Simulation summary

* Ag₂InSbSe₄ (Fmm2, orthorhombic): r2SCAN meta-GGA energy relative to the I-4 order -20.52 meV/atom
* Rb4TaNb3N8 (P-4), on the lattice of K4TaNb3N8: HSE06 hybrid DFT onset of strong absorption (10 per μm) 3.415 eV, reflectance at 589 nm 19.08 %, refractive index at 589 nm 2.551, extinction coefficient at 589 nm 0.000, refractive index at 193 nm 2.138, extinction coefficient at 193 nm 0.847
* Hf₂InN (R3m, rhombohedral): LAK (remark: doubtful: it includes the strain energy of another functional's geometry) formation energy -1.0 eV per atom
* K₂TaNbO₆ (Cm, monoclinic), uniaxial [001] strain of +1%: DFT (PBEsol) energy relative to the unstrained cell 0.385 meV/atom, uniaxial stress, positive in tension 1.017 GPa
* ZrTeSe₂ (Pm, monoclinic): DFT-LDA (remark: doubtful: it includes the strain energy of another functional's geometry) formation energy -0.9 eV per atom
* CsCuF6 (R-3), +1.5% biaxial strain in the (10-10) plane, other dimensions held: r2SCAN meta-GGA energy relative to the unstrained cell 0.867 meV/atom, mean in-plane stress, positive in tension 0.561 GPa
* Mo₃Cr₅ (P4/mmm, tetragonal): r2SCAN meta-GGA density of states within about 0.2 eV of the Fermi level 0.601 states/eV per atom
* FePd₄Pt₄ (C2/m, monoclinic): PET-OMat-S (machine-learned potential) (remark: without LO-TO splitting) highest zone-center phonon 197 cm⁻¹
* Cr₃NbZr₂N₆ (P3m1, trigonal), at the lattice parameters of Cr₃NbTi₂N₆: HSE06 hybrid DFT magnetic moment 0.6 μB per atom
* Ru₆In₅P (Immm, orthorhombic): r2SCAN meta-GGA volume 16 Å³ per atom
* As4Se2S3 (C2/c): PBEsol+D3 calculated smallest direct gap 0.745 eV
* Ag8Ni (I4/mmm): DFT (PBEsol) (remark: without LO-TO splitting) highest zone-center phonon 176 cm⁻¹